Task: estimate the PBEsol result for As₂LaNi [P4/nmm, #129].
Answer: volume 20 Å³/atom

Q: What does r2SCAN give for In₃La₃Te₈Zr [R-3m, #166]?
A: The volume is 38 Å³/atom.

Task: estimate the PBEsol result for S₂ScSr [R-3m, #166].
Answer: volume 21 Å³/atom

Task: estimate the PET-OMat-S (machine-learned potential) result for Ga6NSb5 [P3m1].
Answer: volume 27 Å³/atom

Task: estimate the r²SCAN+SOC result for AsBeCaH [P3m1, #156].
Answer: volume 15 Å³/atom

Q: What does r²SCAN+rVV10 give for S₃Se₅Ti₄ [Pm, #6]?
A: The volume is 21 Å³/atom.

Q: What does r2SCAN give for MgGaF5 [C2/c] (-1.2% biaxial strain in the (100) plane)?
A: The volume is 11 Å³/atom.

Task: estimate the SevenNet-0 (machine-learned potential) result for Ca5Bi2O2 [P4/mmm].
Answer: volume 25 Å³/atom

Task: estimate the r2SCAN result for Ga2AsBi [I-42d] (at 4.5 GPa).
Answer: volume 25 Å³/atom

Q: What does SevenNet-l3i5 (machine-learned potential) give for F₅In₂OW [I4mm, #107] (under 6 GPa)?
A: The volume is 16 Å³/atom.

Task: estimate the PET-MAD-S 1.6 (machine-learned potential) result for NbRu₄Ta₃ [I4/mmm, #139] (+0.8% strain applied along the [110] axis).
Answer: volume 16 Å³/atom

Task: estimate the rVV10 result for Ca₂InLaSi [I4mm, #107] ((001)-plane biaxial strain: -1.5%).
Answer: volume 29 Å³/atom